I4/mmm CaO2(001) on Pnma Sr2Ge(100); r²SCAN+rVV10; work of separation 3.03 J/m²; shortest distance across 1.80 Å; interface dipole 0.888 eV